Relaxed structures from a DFT study of the reaction Si-CH3 + H2S → Si-SH + CH4 of one molecule with one Si-CH3 bond in porous organosilicate glass (SiCOH) with two methyl groups to three Si (modelled as Si27C18O45H54)

They can include metastable forms, forms that only their symmetry keeps from distorting, and reference structures, such as a clean host or a free molecule. Many lattices were held, and may come from another functional. Learned potentials proposed many of the starting structures, and made any amorphous part.

A cell of the film with the gas or its products, at a minimum along the reaction's path (18 C, 56 H, 45 O, 1 S and 27 Si atoms), relaxed in r2SCAN+rVV10:
147
Lattice="13.1147 -0.3886 -0.0922 -0.3884 13.3201 0.3641 -0.1153 0.3827 12.5071" pbc="T T T"
O 3.102 1.008 0.187
O 9.465 13.026 0.332
H 11.429 9.775 0.446
C 10.499 10.348 0.365
Si 10.829 12.158 0.469
O 0.805 5.038 0.686
Si 2.038 11.041 0.715
H 11.419 2.883 1.026
Si 7.975 13.05 0.986
O 8.04 1.243 1.126
Si 2.238 5.634 1.165
H 9.833 10.03 1.175
O 1.667 9.601 1.319
H 6.508 3.843 1.645
H 8.222 4.291 1.612
Si 3.107 0.354 1.657
H 3.425 3.565 1.726
O 1.918 7.03 1.915
O 2.471 12.071 1.891
O 11.577 12.531 1.869
C 7.449 3.791 2.202
O 4.543 0.614 2.331
C 3.121 4.463 2.275
O 7.997 12.053 2.278
H 4.459 8.688 2.362
H 6.755 9.289 2.437
Si 7.911 2.045 2.532
Si 2.033 8.528 2.485
O 1.967 1.054 2.562
H 4.022 4.92 2.697
H 2.472 4.144 3.097
H 7.321 4.346 3.136
C 3.717 8.85 3.151
O 12.618 10.552 3.236
O 9.322 1.934 3.334
C 7.171 9.594 3.401
Si 11.829 11.965 3.357
Si 5.576 0.258 3.522
O 6.785 1.322 3.472
H 8.191 9.199 3.469
H 3.825 9.881 3.504
O 0.883 8.689 3.626
Si 7.227 11.423 3.565
O 5.728 12.068 3.649
Si 1.232 1.08 3.999
H 11.222 6.296 4.043
H 3.958 8.176 3.98
O 10.446 11.721 4.139
H 6.575 9.134 4.194
O 12.688 13.017 4.229
O 0.705 2.566 4.357
Si 0.198 9.936 4.389
Si 9.854 1.933 4.873
O 11.291 2.681 4.874
H 9.81 7.004 4.858
O 7.992 11.85 4.938
O 4.867 0.379 4.961
H 2.687 6.124 4.959
C 10.769 6.5 5.019
O 2.245 0.619 5.16
O 1.334 10.774 5.185
O 12.203 8.957 5.308
O 10.08 0.401 5.386
Si 12.806 2.702 5.445
Si 9.522 12.136 5.415
H 10.578 5.535 5.5
H 8.471 3.816 5.627
O 0.048 4.642 5.832
H 3.014 4.696 5.942
Si 3.597 0.211 5.954
H 7.711 2.265 6.023
C 8.666 2.799 5.984
C 2.651 5.729 5.98
Si 11.887 7.537 6.042
H 2.422 8.386 6.321
O 0.205 7.192 6.413
Si 0.925 5.748 6.622
H 3.34 6.306 6.603
H 3.942 9.238 6.635
H 9.878 10.086 6.706
Si 2.012 10.752 6.665
H 12.756 0.631 6.801
O 3.078 11.971 6.758
C 2.893 9.155 6.936
C 9.96 11.159 6.905
C 12.984 1.689 6.978
H 9.058 2.874 7.004
H 3.797 2.32 7.21
H 10.996 11.354 7.205
C 3.83 1.251 7.449
H 0.89 2.136 7.464
O 11.193 7.895 7.467
O 0.792 10.992 7.723
H 9.308 11.409 7.747
H 12.31 2.055 7.761
H 10.067 0.541 7.871
H 4.799 1.044 7.915
H 2.85 8.816 7.976
H 3.047 1.043 8.186
O 0.923 5.411 8.218
H 4.734 10.185 8.905
S 9.522 0.742 9.082
H 4.714 7.244 9.1
Si 11.539 7.943 9.055
Si 0.473 10.762 9.289
O 12.323 6.576 9.444
O 12.501 9.208 9.383
H 2.576 3.536 9.63
H 4.408 5.565 9.564
Si 0.537 6.063 9.65
H 4.608 11.822 9.556
H 10.628 0.345 9.734
H 9.328 7.214 9.794
H 9.442 8.982 9.773
C 4.676 10.764 9.83
O -0.131 12.13 9.918
C 4.571 6.574 9.955
C 9.982 8.062 10.018
O 1.848 10.377 10.032
H 3.979 2.544 10.086
O 1.758 6.998 10.159
H 5.612 10.62 10.378
C 3.135 3.121 10.475
H 5.5 6.568 10.533
O 1.348 0.908 10.672
O 0.25 4.845 10.657
Si 3.24 10.259 10.855
Si 3.155 7.154 10.981
H 6.948 0.27 11.056
H 3.537 3.95 11.067
H 10.187 8.06 11.093
Si 0.006 12.952 11.303
O 3.374 8.72 11.36
Si 2.063 2.088 11.546
O 11.659 13.03 11.729
H 10.976 2.864 11.84
H 9.906 10.481 11.919
H 6.862 11.91 11.87
Si 0.05 4.315 12.187
O 3.142 11.237 12.162
O 0.914 2.94 12.304
C 6.604 12.898 12.266
H 10.816 4.54 12.399
O 3.06 6.303 12.362
C 11.405 3.623 12.502
O 0.622 11.999 12.457
H 5.606 12.835 12.712

A cell of the film with the gas or its products, at a minimum along the reaction's path (18 C, 56 H, 45 O, 1 S and 27 Si atoms), relaxed in r2SCAN+rVV10:
147
Lattice="13.1147 -0.3886 -0.0922 -0.3884 13.3201 0.3641 -0.1153 0.3827 12.5071" pbc="T T T"
O 3.071 1.164 0.112
S 10.263 10.362 0.227
H 12.143 7.41 0.304
H 11.53 9.942 0.404
Si 10.79 12.414 0.366
Si 8.308 -0.048 0.548
O 0.811 5.157 0.599
Si 1.949 11.195 0.622
H 10.497 7.028 0.888
O 7.961 1.464 1.036
H 11.409 3.045 0.971
Si 2.228 5.79 1.073
C 11.546 7.13 1.175
O 1.591 9.746 1.214
H 7.896 4.507 1.535
Si 3.054 0.498 1.577
H 3.435 3.737 1.644
H 6.225 3.916 1.569
H 11.921 6.183 1.564
O 1.874 7.18 1.82
O 2.361 12.226 1.803
O 11.577 12.705 1.757
H 11.636 7.904 1.938
C 7.167 3.945 2.126
C 3.126 4.637 2.188
H 4.426 8.867 2.19
H 6.724 9.481 2.242
O 7.933 12.289 2.204
O 4.499 0.702 2.251
Si 2.002 8.683 2.377
O 1.937 1.231 2.486
Si 7.776 2.243 2.452
H 4.024 5.101 2.611
H 2.477 4.317 3.01
C 3.701 9.014 2.997
H 6.994 4.488 3.06
O 12.6 10.699 3.116
O 9.198 2.254 3.236
H 8.235 9.392 3.153
C 7.197 9.742 3.192
Si 11.803 12.107 3.242
O 6.73 1.42 3.402
H 3.811 10.042 3.361
Si 5.523 0.351 3.451
O 0.886 8.849 3.549
Si 7.201 11.557 3.46
O 5.686 12.163 3.593
O 13.042 -0.161 3.759
H 3.967 8.333 3.813
Si 1.183 1.239 3.913
H 11.105 6.375 4.026
H 6.678 9.21 3.994
O 10.414 11.856 4.007
O 0.638 2.72 4.27
Si 0.163 10.089 4.288
O 11.224 2.877 4.747
Si 9.781 2.137 4.751
H 9.729 7.175 4.811
O 7.97 11.937 4.844
O 4.8 0.471 4.883
H 2.603 6.291 4.854
C 10.672 6.65 4.992
O 2.187 0.782 5.083
O 1.27 10.941 5.11
O 10.009 0.582 5.154
O 12.149 9.097 5.177
Si 12.726 2.853 5.349
Si 9.496 12.303 5.279
H 10.455 5.722 5.531
H 8.46 3.984 5.696
O -0.01 4.778 5.782
H 2.945 4.852 5.818
Si 3.528 0.357 5.884
C 2.584 5.885 5.871
H 7.671 2.42 5.966
C 8.637 2.936 5.956
Si 11.829 7.702 5.955
O 0.141 7.341 6.318
H 2.333 8.537 6.265
Si 0.868 5.904 6.54
H 3.284 6.457 6.487
H 3.857 9.395 6.545
H 12.69 0.741 6.639
Si 1.922 10.904 6.6
H 9.853 10.34 6.707
O 2.97 12.135 6.732
C 9.996 11.42 6.808
C 12.857 1.8 6.86
C 2.813 9.312 6.865
H 9.048 2.906 6.97
H 11.059 11.588 7.016
H 3.807 2.488 7.088
C 3.787 1.426 7.353
H 0.733 2.283 7.411
O 11.171 8.108 7.383
H 12.12 2.105 7.612
O 0.68 11.107 7.639
H 9.424 11.768 7.673
H 4.736 1.186 7.842
H 2.79 8.983 7.909
H 2.983 1.272 8.082
O 0.894 5.595 8.142
H 4.672 10.396 8.817
H 4.596 7.413 8.957
Si 11.474 8.105 8.98
Si 0.393 10.914 9.217
O 12.247 6.723 9.348
O 12.442 9.351 9.365
H 2.557 3.68 9.545
H 4.32 5.74 9.458
H 4.55 12.02 9.499
Si 0.475 6.233 9.572
H 9.244 7.363 9.634
H 9.365 9.134 9.663
C 4.484 6.756 9.826
C 4.618 10.958 9.753
O -0.203 12.296 9.822
C 9.892 8.205 9.899
O 1.791 10.56 9.935
H 3.963 2.697 10.009
O 1.673 7.183 10.107
H 5.552 10.799 10.298
C 3.113 3.267 10.393
H 5.429 6.77 10.378
O 1.344 1.035 10.581
O 0.196 5.004 10.572
Si 3.177 10.441 10.767
H 6.971 0.454 10.932
Si 3.094 7.335 10.888
H 3.505 4.1 10.987
H 10.06 8.184 10.978
Si -0.052 13.118 11.203
O 3.318 8.901 11.265
Si 2.039 2.227 11.455
O 11.627 13.26 11.639
H 10.94 3.016 11.795
H 6.857 12.1 11.796
Si 0.024 4.457 12.099
O 3.064 11.413 12.078
O 0.869 3.071 12.188
C 6.592 13.099 12.157
H 10.797 4.698 12.346
O 3.04 6.478 12.268
O 9.697 0.328 12.42
C 11.383 3.778 12.444
O 0.526 12.136 12.359
H 5.577 13.053 12.564

A cell of the film after the reaction, with the volatile product taken out (17 C, 52 H, 45 O, 1 S and 27 Si atoms), relaxed in r2SCAN+rVV10:
142
Lattice="13.1147 -0.3886 -0.0922 -0.3884 13.3201 0.3641 -0.1153 0.3827 12.5071" pbc="T T T"
O 3.051 1.154 0.112
S 10.343 10.271 0.301
Si 10.782 12.349 0.383
Si 8.289 -0.111 0.581
O 0.735 5.189 0.585
H 11.613 9.912 0.569
Si 1.95 11.182 0.612
O 7.993 1.425 1.024
H 11.384 3 0.954
Si 2.166 5.784 1.073
O 1.576 9.739 1.207
H 7.892 4.485 1.436
H 6.224 3.886 1.497
Si 3.063 0.48 1.573
H 3.327 3.704 1.644
O 1.837 7.176 1.827
O 2.378 12.208 1.792
O 11.554 12.703 1.768
C 7.17 3.932 2.045
O 4.52 0.684 2.222
C 3.043 4.613 2.186
H 4.408 8.837 2.155
O 7.923 12.272 2.272
Si 7.79 2.244 2.416
Si 1.987 8.679 2.373
H 6.679 9.467 2.355
O 1.959 1.201 2.504
H 3.955 5.061 2.595
H 2.397 4.312 3.017
H 7.001 4.498 2.967
C 3.697 8.998 2.972
O 12.61 10.717 3.126
O 9.204 2.289 3.214
H 8.192 9.377 3.264
C 7.159 9.742 3.298
H 3.823 10.027 3.328
Si 11.795 12.115 3.256
O 6.74 1.439 3.377
Si 5.525 0.382 3.454
Si 7.19 11.56 3.539
O 0.881 8.863 3.551
O 5.682 12.182 3.674
O 13.031 -0.144 3.764
H 3.968 8.32 3.788
Si 1.183 1.241 3.918
H 11.252 6.493 3.896
O 10.415 11.852 4.031
H 6.637 9.232 4.111
O 0.643 2.731 4.24
Si 0.187 10.116 4.296
Si 9.792 2.17 4.727
O 11.233 2.913 4.722
H 9.819 7.195 4.675
O 4.782 0.576 4.867
H 2.679 6.3 4.908
C 10.771 6.687 4.86
O 7.981 11.943 4.909
O 10.023 0.615 5.128
O 2.163 0.796 5.114
O 1.314 10.969 5.088
O 12.193 9.143 5.22
Si 12.74 2.892 5.313
H 10.566 5.718 5.324
Si 9.513 12.33 5.305
H 8.491 4.019 5.7
O 0.021 4.821 5.708
Si 3.531 0.396 5.883
H 7.676 2.461 5.93
C 8.65 2.962 5.938
H 2.981 4.86 5.883
C 2.622 5.895 5.924
Si 11.862 7.712 5.925
H 2.369 8.567 6.236
O 0.177 7.365 6.318
Si 0.882 5.915 6.53
H 3.894 9.419 6.533
H 3.3 6.464 6.565
Si 1.968 10.935 6.579
H 12.656 0.814 6.654
O 3.031 12.157 6.693
C 12.869 1.871 6.845
C 2.847 9.337 6.845
H 9.928 10.409 6.775
C 10.043 11.494 6.85
H 9.053 2.904 6.955
H 3.775 2.506 7.134
H 11.101 11.697 7.05
O 11.14 8.044 7.342
C 3.775 1.439 7.374
H 0.758 2.326 7.371
H 12.163 2.225 7.604
O 0.736 11.167 7.622
H 9.464 11.848 7.709
H 4.73 1.204 7.856
H 2.814 9.001 7.886
H 2.976 1.253 8.101
O 0.841 5.561 8.122
H 4.669 10.344 8.813
Si 11.467 8.101 8.936
H 4.645 7.39 9.01
Si 0.399 10.924 9.183
O 12.252 6.739 9.346
O 12.429 9.368 9.259
H 4.352 5.712 9.486
H 4.527 11.978 9.468
H 2.535 3.68 9.553
Si 0.457 6.214 9.556
H 9.234 7.386 9.606
H 9.375 9.155 9.638
C 4.601 10.92 9.74
O -0.199 12.292 9.817
C 4.504 6.725 9.87
C 9.893 8.219 9.867
O 1.769 10.528 9.932
H 3.935 2.683 10.005
O 1.686 7.134 10.07
H 5.532 10.779 10.296
C 3.092 3.26 10.397
H 5.432 6.734 10.451
O 1.298 1.048 10.595
O 0.16 4.992 10.561
Si 3.159 10.409 10.756
Si 3.083 7.301 10.89
H 10.069 8.195 10.946
H 6.913 0.321 10.982
H 3.495 4.087 10.991
Si -0.069 13.107 11.204
O 3.295 8.871 11.26
Si 2.015 2.23 11.465
O 11.596 13.209 11.643
H 10.927 2.967 11.775
H 6.749 11.988 11.936
Si -0.013 4.458 12.093
O 3.057 11.388 12.063
O 0.866 3.093 12.21
C 6.528 13.015 12.244
H 10.744 4.643 12.331
O 2.994 6.458 12.276
O 9.658 0.205 12.411
C 11.351 3.737 12.428
O 0.528 12.134 12.357
H 5.519 13.029 12.672

A cell of the film after the reaction, with the volatile product taken out (17 C, 52 H, 45 O, 1 S and 27 Si atoms), relaxed in r2SCAN+rVV10:
142
Lattice="13.1147 -0.3886 -0.0922 -0.3884 13.3201 0.3641 -0.1153 0.3827 12.5071" pbc="T T T"
O 3.054 1.158 0.101
S 10.355 10.266 0.291
Si 10.785 12.346 0.38
Si 8.291 -0.119 0.575
O 0.754 5.209 0.571
H 11.619 9.911 0.591
Si 1.961 11.191 0.609
H 11.386 3.035 0.913
O 7.993 1.421 1.004
Si 2.188 5.794 1.064
O 1.591 9.746 1.205
H 7.961 4.485 1.413
H 6.282 3.919 1.478
Si 3.076 0.488 1.563
H 3.343 3.708 1.616
O 1.869 7.184 1.827
O 2.404 12.212 1.788
O 11.548 12.701 1.769
C 7.23 3.947 2.025
O 4.534 0.704 2.206
C 3.058 4.61 2.169
H 4.421 8.865 2.19
O 7.924 12.275 2.274
Si 7.816 2.247 2.395
Si 1.998 8.689 2.376
H 6.702 9.487 2.367
O 1.969 1.203 2.496
H 3.969 5.052 2.587
H 7.074 4.518 2.946
H 2.408 4.3 2.993
C 3.696 9.023 2.996
O 12.609 10.718 3.126
O 9.235 2.26 3.187
H 8.184 9.387 3.324
C 7.154 9.761 3.323
H 3.807 10.054 3.35
Si 11.797 12.117 3.257
Si 5.535 0.414 3.444
O 6.753 1.466 3.361
O 0.877 8.863 3.543
Si 7.192 11.581 3.551
O 5.686 12.21 3.685
O 13.039 -0.141 3.756
H 11.299 6.497 3.844
H 3.961 8.35 3.818
Si 1.191 1.245 3.909
O 10.421 11.856 4.041
H 6.601 9.259 4.122
O 0.651 2.736 4.228
Si 0.187 10.114 4.295
H 9.85 7.186 4.604
Si 9.807 2.173 4.709
O 11.243 2.926 4.707
C 10.799 6.678 4.802
O 4.789 0.629 4.852
H 2.668 6.304 4.854
O 7.987 11.974 4.916
O 10.048 0.627 5.138
O 2.167 0.803 5.109
O 1.313 10.967 5.088
H 10.589 5.702 5.249
O 12.193 9.142 5.219
Si 12.748 2.891 5.304
Si 9.523 12.342 5.314
H 8.485 4.029 5.638
O 0.033 4.815 5.714
H 2.998 4.874 5.834
Si 3.543 0.41 5.867
H 7.676 2.472 5.885
C 8.648 2.977 5.894
C 2.632 5.906 5.874
Si 11.864 7.695 5.898
H 2.393 8.578 6.22
O 0.185 7.364 6.298
Si 0.903 5.921 6.51
H 3.317 6.485 6.499
H 3.916 9.427 6.539
H 12.677 0.797 6.62
Si 1.994 10.946 6.566
O 3.069 12.16 6.643
C 12.865 1.855 6.827
C 2.865 9.345 6.838
H 9.94 10.415 6.773
H 9.042 2.938 6.915
C 10.047 11.501 6.859
H 3.759 2.501 7.148
H 11.102 11.707 7.067
O 11.119 7.998 7.31
C 3.774 1.43 7.375
H 0.744 2.325 7.375
H 12.135 2.185 7.575
O 0.788 11.208 7.633
H 9.461 11.844 7.718
H 4.733 1.203 7.852
H 2.82 9.003 7.877
H 2.978 1.225 8.099
O 0.892 5.582 8.106
H 4.682 10.32 8.815
Si 11.468 8.093 8.898
H 4.676 7.375 8.998
O 12.398 9.391 9.179
Si 0.398 10.927 9.174
O 12.295 6.76 9.32
H 4.378 11.983 9.325
H 2.557 3.676 9.535
H 4.395 5.704 9.506
Si 0.5 6.236 9.536
H 9.266 7.336 9.63
H 9.361 9.108 9.612
C 4.546 10.964 9.688
O -0.194 12.289 9.826
C 4.543 6.725 9.87
C 9.908 8.192 9.855
H 3.951 2.675 10
O 1.73 10.477 9.962
O 1.727 7.155 10.056
H 5.479 10.959 10.26
C 3.108 3.256 10.384
H 5.472 6.75 10.448
O 0.199 5.015 10.541
O 1.298 1.056 10.588
Si 3.149 10.411 10.744
Si 3.121 7.312 10.884
H 10.108 8.203 10.929
H 6.916 0.297 10.976
H 3.51 4.085 10.977
Si -0.064 13.112 11.207
O 3.344 8.881 11.253
Si 2.023 2.237 11.454
O 11.6 13.214 11.645
H 10.946 3.005 11.73
H 6.767 11.968 11.936
O 3.056 11.397 12.046
Si 0.01 4.481 12.071
O 0.881 3.112 12.196
C 6.535 12.994 12.24
H 10.769 4.682 12.282
O 3.019 6.469 12.269
O 9.658 0.195 12.405
C 11.368 3.772 12.388
O 0.535 12.153 12.37
H 5.525 13 12.665

A cell of the film after the gas was taken out (18 C, 54 H, 45 O and 27 Si atoms), relaxed in r2SCAN+rVV10:
144
Lattice="13.1147 -0.3886 -0.0922 -0.3884 13.3201 0.3641 -0.1153 0.3827 12.5071" pbc="T T T"
C 11.542 3.216 0.033
O 3.13 1.026 0.186
O 9.464 13.011 0.335
H 11.466 9.788 0.44
C 10.529 10.35 0.369
Si 10.842 12.164 0.455
O 0.809 5.063 0.681
Si 2.056 11.051 0.696
Si 7.985 13.052 1.006
O 8.058 1.253 1.125
H 11.466 2.866 1.068
Si 2.249 5.646 1.158
H 9.88 10.029 1.192
O 1.685 9.612 1.302
H 8.049 4.316 1.499
Si 3.143 0.357 1.648
H 6.366 3.764 1.569
H 3.404 3.562 1.727
O 1.942 7.045 1.905
O 2.497 12.078 1.871
O 11.584 12.544 1.86
C 7.313 3.793 2.117
O 4.589 0.599 2.311
C 3.123 4.472 2.27
H 4.495 8.711 2.3
O 8.005 12.071 2.309
Si 7.887 2.092 2.505
Si 2.071 8.544 2.467
H 6.77 9.291 2.504
O 2.015 1.055 2.57
H 4.037 4.916 2.677
H 7.161 4.376 3.03
H 2.476 4.173 3.101
C 3.767 8.864 3.105
O 12.668 10.566 3.208
O 9.303 2.103 3.302
Si 11.857 11.967 3.339
Si 5.598 0.271 3.53
O 6.814 1.327 3.476
H 8.242 9.228 3.485
C 7.215 9.608 3.451
H 3.881 9.89 3.469
O 0.942 8.712 3.627
Si 7.256 11.438 3.607
O 5.754 12.073 3.71
H 4.024 8.18 3.921
Si 1.25 1.093 3.99
H 11.287 6.331 4.016
O 10.486 11.688 4.134
O 0.716 2.584 4.319
H 6.653 9.143 4.266
O -0.406 13.417 4.3
Si 0.248 9.964 4.373
Si 9.885 2.015 4.82
O 11.313 2.782 4.817
H 9.874 7.061 4.807
O 4.862 0.433 4.951
H 2.775 6.166 5.032
C 10.821 6.541 4.984
O 8.04 11.872 4.966
O 10.147 0.468 5.24
O 2.239 0.645 5.177
O 1.376 10.815 5.167
O 12.256 8.991 5.3
Si 12.825 2.752 5.398
Si 9.579 12.191 5.393
H 10.607 5.579 5.46
H 8.544 3.849 5.763
O 0.111 4.681 5.787
Si 3.602 0.247 5.955
H 7.759 2.28 6.007
C 8.723 2.799 6.015
H 3.062 4.725 6.01
C 2.703 5.76 6.047
Si 11.931 7.569 6.025
H 2.445 8.418 6.309
O 0.245 7.222 6.414
Si 0.955 5.775 6.628
H 3.966 9.268 6.623
H 12.733 0.681 6.746
H 3.371 6.328 6.699
Si 2.04 10.786 6.653
H 9.909 10.234 6.838
O 3.107 12.005 6.757
C 12.962 1.735 6.931
C 2.917 9.187 6.924
C 10.045 11.315 6.938
H 9.121 2.761 7.035
H 3.827 2.351 7.217
H 11.102 11.49 7.171
H 0.858 2.179 7.443
O 11.218 7.92 7.443
C 3.832 1.282 7.453
H 12.271 2.099 7.7
O 0.815 11.024 7.704
H 9.448 11.667 7.785
H 4.786 1.051 7.939
H 2.872 8.849 7.964
H 3.03 1.089 8.175
O 0.892 5.416 8.218
H 4.757 10.175 8.895
Si 11.552 7.975 9.034
H 4.707 7.251 9.083
Si 0.496 10.788 9.27
O 12.315 6.603 9.446
O 12.524 9.232 9.359
H 4.405 5.571 9.544
H 2.596 3.558 9.633
H 4.646 11.81 9.553
Si 0.519 6.074 9.651
H 9.454 9.04 9.704
H 9.328 7.274 9.763
C 4.704 10.751 9.823
C 4.567 6.578 9.936
O -0.1 12.154 9.904
C 9.985 8.122 9.976
O 1.872 10.391 10.006
H 3.995 2.553 10.071
O 1.753 6.995 10.155
H 5.635 10.593 10.374
C 3.159 3.134 10.471
H 5.498 6.574 10.512
O 1.362 0.929 10.677
O 0.22 4.859 10.661
Si 3.255 10.26 10.84
Si 3.154 7.154 10.969
H 6.977 0.216 11.056
H 3.571 3.958 11.064
H 10.176 8.144 11.053
O 3.374 8.721 11.346
Si 0.015 12.973 11.294
Si 2.087 2.105 11.546
O 11.671 13.039 11.722
H 11.004 2.822 11.895
H 9.923 10.468 11.934
H 6.825 11.868 11.961
O 3.16 11.243 12.143
Si 0.059 4.326 12.195
O 0.948 2.969 12.307
C 6.603 12.885 12.3
H 10.815 4.501 12.441
O 3.069 6.303 12.351
O 0.641 12.011 12.441
H 5.598 12.882 12.736

A cell of the film with the gas or its products, at a minimum along the reaction's path (18 C, 56 H, 45 O, 1 S and 27 Si atoms), relaxed in r2SCAN+rVV10:
147
Lattice="13.1147 -0.3886 -0.0922 -0.3884 13.3201 0.3641 -0.1153 0.3827 12.5071" pbc="T T T"
O 9.858 -0.048 -0.04
O 3.097 1.021 0.186
H 11.253 9.915 0.279
Si 10.78 12.317 0.428
O 0.855 5.128 0.514
Si 8.363 -0.063 0.598
Si 1.974 11.077 0.719
H 11.487 2.957 0.898
Si 2.29 5.683 1.043
H 9.641 10.199 0.955
O 7.988 1.431 1.121
O 1.622 9.621 1.293
H 3.46 3.586 1.528
Si 3.055 0.376 1.658
H 6.217 3.841 1.736
H 7.878 4.457 1.742
O 1.981 7.048 1.849
H 6.73 9.5 1.881
O 2.407 12.094 1.909
O 11.506 12.547 1.87
C 3.124 4.447 2.118
O 8.02 12.245 2.242
C 7.153 3.859 2.302
O 4.479 0.633 2.361
Si 1.991 8.538 2.45
H 4.396 8.9 2.416
O 1.896 1.083 2.537
Si 7.787 2.156 2.563
H 3.999 4.877 2.617
H 2.437 4.072 2.883
H 8.173 9.23 2.873
C 7.152 9.628 2.883
C 3.625 8.934 3.194
O 12.568 10.504 3.152
H 6.965 4.36 3.257
Si 11.786 11.916 3.323
O 9.2 2.16 3.363
Si 7.201 11.398 3.363
Si 5.551 0.205 3.488
O 6.755 1.275 3.476
O 0.778 8.608 3.533
O 5.702 12.034 3.508
H 6.563 9.035 3.588
H 3.645 9.938 3.63
Si 1.198 1.013 3.994
H 3.91 8.216 3.971
H 10.816 6.093 4.136
O 10.422 11.623 4.12
O 12.659 12.946 4.21
Si 0.044 9.82 4.304
O 0.684 2.476 4.45
H 2.351 6.104 4.618
O 7.931 11.589 4.811
Si 9.752 1.907 4.873
O 11.244 2.527 4.909
O 4.89 0.227 4.955
H 9.498 6.876 5.032
O 2.255 0.475 5.082
C 10.467 6.377 5.134
O 11.96 8.818 5.102
O 9.841 0.319 5.191
O 1.127 10.597 5.219
Si 9.415 12.04 5.324
Si 12.74 2.568 5.518
H 2.857 4.713 5.581
C 2.463 5.734 5.642
H 10.324 5.455 5.706
H 8.522 3.769 5.921
O -0.07 4.508 5.948
Si 11.692 7.462 5.966
H 7.659 2.231 6.095
C 8.649 2.7 6.119
H 3.204 6.351 6.158
H 7.038 10.02 6.187
H 5.131 10.319 6.238
O 0.012 7.107 6.253
H 3.033 8.57 6.301
Si 3.193 13.34 6.254
Si 0.836 5.727 6.499
S 5.959 9.309 6.56
O 3.063 11.746 6.575
Si 1.846 10.668 6.667
H 12.767 0.452 6.798
H 9.809 10.098 6.782
C 9.828 11.186 6.896
C 12.904 1.516 7.025
H 9.05 2.589 7.132
H 3.715 2.066 7.231
C 2.549 9.042 7.161
H 10.838 11.46 7.224
C 3.774 0.992 7.437
O 11.14 7.944 7.418
H 1.77 8.364 7.52
H 0.779 2.019 7.574
O 0.723 11.2 7.726
H 9.129 11.469 7.689
H 12.163 1.796 7.781
H 4.747 0.797 7.899
H 3.291 9.15 7.955
O 1.05 5.557 8.107
H 2.991 0.743 8.162
H 4.765 10.495 8.897
H 4.69 7.331 8.959
Si 11.542 7.976 8.994
O 12.346 6.606 9.33
O 12.512 9.24 9.298
Si 0.417 10.863 9.279
H 4.405 5.662 9.472
Si 0.588 6.134 9.547
H 2.694 3.493 9.569
H 9.438 8.976 9.734
H 4.534 12.07 9.672
C 4.571 6.681 9.833
H 9.381 7.21 9.843
C 4.638 10.996 9.859
H 4.051 2.442 10.026
C 10.016 8.087 10.006
O 1.809 10.507 10.005
O -0.251 12.17 9.961
O 1.752 7.09 10.131
C 3.239 3.063 10.416
H 5.514 6.695 10.388
H 5.559 10.846 10.429
O 0.307 4.868 10.501
O 1.389 0.908 10.642
Si 3.205 10.383 10.826
Si 3.181 7.26 10.893
H 6.988 0.438 11
H 3.684 3.883 10.99
H 10.251 8.146 11.073
O 3.386 8.83 11.261
Si -0.031 13.022 11.317
Si 2.117 2.096 11.497
H 11.048 2.889 11.728
H 9.797 10.749 11.717
H 6.904 12.086 11.85
O 11.672 13.207 11.756
Si 0.111 4.373 12.045
O 0.983 3.01 12.201
H 10.867 4.58 12.243
O 3.082 11.307 12.168
C 6.631 13.079 12.222
O 3.139 6.4 12.273
C 11.468 3.673 12.367
O 0.556 12.049 12.474
H 5.621 13.016 12.641
C 10.24 10.92 12.704
